DFT results

Task: estimate the r²SCAN on r²SCAN+rVV10 geometries result for a Cl atom (in Cl3Hf; bonded to Hf; one of 3 alike) of reacted HfCl4 (split into Cl3Hf (on O) and Cl (on Si)) on amorphous SiO2 with 4.1 Si-CH3 per nm² (coverage 0.69 per nm²) (remark: one small patch, and a learned potential made the glass; other products may be lower).
Answer: Bader charge on Cl in the ground state -0.61 e, q_Bader(Cl) with the core hole (hole charge included) 0.11 e and number of electrons gained by the adsorbate on core-hole formation from Bader analysis, which overestimates the charge transfer 0.15

Task: estimate the HSE06//r²SCAN+rVV10 result for the removal of one surface atom as AlBr3(g) on initially clean α-Al2O3(0001) surface after adsorption of 10.2 HBr molecules per nm² (1.37 nm² cell) (remark: not checked against measurements; a rebuilt layer, which a real surface needn't reach; an upper bound).
Answer: removal energy at the easiest site found, with any ligands taken from the surface 0.03 eV

Task: estimate the RPBE//r²SCAN+rVV10 result for the reaction O-H* + Ta(NMe2)5 → O-Ta(NMe2)4* + HNMe2 (first ligand exchange) on amorphous Ta2O5 with an areal OH density of 4.7 groups/nm² (1.27 nm² cell) (remark: not checked against measurements; one patch of a glass that a learned potential made).
Answer: E_ads before reaction (negative = bound) 0.72 eV, ΔE_rxn from the separated reactants to the separated products -1.03 eV, reaction energy from separated reactants to separated products, best site found -0.03 eV, product-complex energy relative to the separated reactants (products adsorbed, not yet desorbed) -0.87 eV and ΔE_des of the gaseous product -0.16 eV

Q: What does r²SCAN ΔSCF on r²SCAN+rVV10 geometries give for a Si atom (in C3H9Si; bonded to 3 C, and to O of the surface) of reacted SiMe3Cl (split into C3H9Si (on O) and Cl (on Zn)) on clean surface of InGaZnO4 in the amorphous phase (coverage 0.86 per nm²) (remark: not checked against measurements; one small patch, and a learned potential made the glass; other products may be lower)?
A: The ΔBE(Si 2p3/2) vs. Si bonded to 3 C and 1 Cl in Me3SiCl(g) is 0.03 eV, the initial-state part of the Si 2p3/2 shift (relative to Si bonded to 3 C and Cl in gaseous SiMe3Cl) is 0.92 eV and the final-state (screening) part of the Si 2p3/2 shift (relative to Si bonded to 3 C and Cl in gaseous SiMe3Cl) is -0.89 eV.